Computed values

| compound | symmetry | system | method | surface energy γ [J m⁻²] |
|---|---|---|---|---|
| yttrium nickel germanide (YNi2Ge2) | I4/mmm | (001) slab, non-spin-polarized | r²SCAN | 1.51 |
| nickel copper antimonide (NiCuSb2) | P-3m1 | (10-10) slab, non-spin-polarized | GGA-PBE | 0.65 |
| Sr2PtAu intermetallic | Fm-3m | (331) slab | r²SCAN | 0.67 |
| (100) NbOCl3 surface | C2/c | - | r2SCAN+rVV10 | 0.13 |